Simulation summary

- insertion reaction ScBr3 + SiCl2 → Sc(SiBrCl2)Br2 in the gas phase: collision theory for hard spheres 5 Å across (remark: not checked against measurements; no saddle was found, and the real rate may be far lower; may be far slower at low pressure) upper bound on log10 k_HPL at 100 °C (k in cm³/molecule/s) -9.6, upper bound on log10 k_HPL at 200 °C (k in cm³/molecule/s) -9.5, upper bound on log10 k_HPL at 300 °C (k in cm³/molecule/s) -9.5, upper bound on log10 k_HPL at 400 °C (k in cm³/molecule/s) -9.5
- non-polar orthorhombic (Pbcn) Hf0.5Zr0.5O2 with Sc on 6.25% of the cation sites, compensating vacancies on 1.56% of the O sites and uncompensated vacancies on 1.56% of the O sites, fully relaxed Hf15Zr15Sc2O62 supercell, one special quasi-random structure: r2SCAN+rVV10 (remark: an electronic state is unsure) cell volume normalized per cation site 36.41 Å³
- TiN(111), with a full layer of F in the places of the next N, surface Ti atom (bonded to 3 N and 3 F; 1.3 Å below the surface's top heavy atom; one of 12 alike): PBEsol ΔSCF on r2SCAN+rVV10 geometries (remark: its lab check passed, but had no case like this; an idealized termination; its calibration, in a metal, may not carry over) titanium 2p3/2 electron binding energy below the Fermi level after calibration against a single experimental peak 454.60 eV
- cubic ZrN in Fm-3m, vacancy-mediated migration of Ag, Zr-site substitutional–vacancy pair, vacancy also on the Zr site: PBEsol on r2SCAN geometries (remark: not checked against measurements; activation energies built on it missed their lab check) migration barrier in all three dimensions 3.39 eV, energy of the highest solute–vacancy exchange transition state above the lowest-energy solute–vacancy pair 0.43 eV
- Ir(MeCp)(cod) adsorbed on Ir(211) precovered with 7.7 O per nm², 1.82 nm² cell, cod: 1,5-cyclooctadiene: RPBE//rev-vdW-DF2 (remark: the same calculation in rev-vdW-DF2 missed its lab check on clean surfaces; an adsorbed state may be short-lived) adsorbate binding energy (negative = attractive) -0.41 eV
- ZrO2 in the monoclinic P21/c phase with cation-site fractions of 12.5% Al and 6.25% Ge and a compensating O-site vacancy fraction of 3.12%, fully relaxed Zr26Al4Ge2O62 supercell, one special quasi-random structure: r2SCAN+rVV10 (remark: not checked against measurements; the polar phase is strongly distorted) energy relative to the polar o-phase (Pca2_1) -74.9 meV per formula unit
- molecular O2 at an interstitial site in a-In-Zn-O (In:Zn atomic ratio 1:2), in charge state 0, as molecular O2 with triplet spin and no metal–oxygen bonds: r2SCAN (remark: a learned potential made the glass) oxygen–oxygen bond length 1.212 Å, highest defect-mode frequency in the harmonic, fixed-host approximation 1508 cm⁻¹, mean QTAIM charge of those O atoms -0.08 e
- cubic CoAl in Pm-3m, one S atom captured by the Co monovacancy, S neighboring 8 Al and 6 Co, vacancy creation included, reference states: S2(g) for added S, elemental cobalt for removed Co: r2SCAN (remark: not checked against measurements; run without spin, though r2SCAN would give the crystal moments) energy of solution ΔE_sol (ZPE not included) 2.79 eV, heat of solution with zero-point correction 2.80 eV
- GeO2/Ge(001) (model 2), Ge atom (bonded to 4 Ge at 2.43 to 2.53 Å; 1.4 Å into the Ge from the interface) in a stack: r2SCAN ΔSCF on HSE06 geometries (remark: atoms' shifts narrowly missed their lab check; one small model of the interface) ΔBE(Ge 2p) vs. the mean in the Ge interior 0.07 eV
- decomposition of adsorbed Al(CH3)Cl2 to adsorbed AlCl2 and adsorbed CH3 on Al/Rh-terminated RhAl(110): rev-vdW-DF2 (remark: this method puts whole depositions too far uphill) surface reaction energy ΔE, each adsorbate in its own cell 0.06 eV
- clean NiAl(110), MoCl5 adsorbed on a full inhibitor layer of aniline (bound by aniline → C6H6N* + ½ H2; 4.3 per nm²), less one molecule per cell,, A = 0.92 nm², P = 10 Pa: transition-state theory on optB88-vdW//r2SCAN+rVV10 (remark: not checked against measurements; the inhibitors move aside, over an unknown barrier; with estimated vibrations) log10 of the equilibrium fractional coverage by the intact molecule at 400 °C, ignoring reactions 0.0
- monoclinic HfO2, substitutional Ti impurity at the Hf site (TiHf), charge +1, spin 1/2, about C1 symmetry, nucleus: Hf with 7 O at 2.03 to 2.23 Å, 2.23 Å from the atom with the most spin: r2SCAN on HSE06 geometries (remark: hardly checked against measurements for such a metal; the isotropic part lacks core polarization) Hf-177 isotropic HFCC -13.8 MHz, ¹⁷⁷Hf anisotropic hyperfine parameter b (A∥ = a + 2b) -0.52 MHz
- acetic acid adsorbed on bare θ-TaN(0001), ending in Ta, molecular adsorption, coverage 1.12 nm⁻²: r2SCAN+rVV10 (remark: the surface is metastable, as it has a lower form; at best metastable, as a reacted form is lower in r2SCAN+rVV10) min. d(O–Ta), adsorbate O to surface Ta 2.10 Å, min. d(C–Ta), adsorbate C to surface Ta 2.19 Å, largest change in C-O bond length on adsorption 0.335 Å, largest change in d(C–C) from the free to the adsorbed molecule -0.009 Å, largest change in C-H bond length on adsorption 0.007 Å
- amorphous phase of In-Ga-Zn-O with 2:2:1 cation stoichiometry, In atom (bonded to 5 O at 2.06 to 2.28 Å), pristine structure from quench run 3: LAK on r2SCAN geometries (remark: such values missed their lab check, which had only other elements; a learned potential made the glass) ¹¹⁵In quadrupolar coupling constant C_Q -176 MHz
- amorphous phase of In-Ga-Zn-O with 10:1:1 cation stoichiometry, O atom (bonded to 3 In and 1 Zn; 3.10 Å from the defect) at an O vacancy holding one H (charge -1; as H on metal; the missing O was bonded to 3 In; nearest metals Ga at 1.6 Å, In at 2.1 Å, In at 2.1 Å, In at 2.2 Å and In at 3.9 Å): r2SCAN (remark: not checked against measurements; a learned potential made the glass; it may ionize in a larger cell; metals trap two of the electrons, and in HSE06 such forms are almost never as stable as charge +1; without the cell's charged background, about 0.2 eV higher per unit of positive charge; with the core hole its sign may differ) initial-state O 1s binding energy relative to the average for oxygen in the defect-free film -0.22 eV, initial-state oxygen 1s core-electron binding energy minus that of the same atom without the defect -0.01 eV
- Ta-O bond breaking by acid hydrolysis (H3O⁺, aqueous) in the TaO(OH)2-OTaO(OH)2 cluster model of Ta2O5, hydrolysis reaction, 2 additional explicit waters, etchant concentration 1 mol/L: PBE0-D3(BJ)/SMD//B3LYP-D4 (remark: this method missed its lab check; includes the metal's uptake of water; the metal may hold too few waters; forms with a further bridge, which can be much lower, were left out) Gibbs energy change ΔG for forming the prereaction complex from the separated reactants at 25 °C -49.1 kJ/mol, activation free energy ΔG‡ for breaking the Ta-O bond at 25 °C (referenced to infinitely separated reactants) 12.4 kJ/mol, ΔG(separated reactants → product complex) at 25 °C -17.1 kJ/mol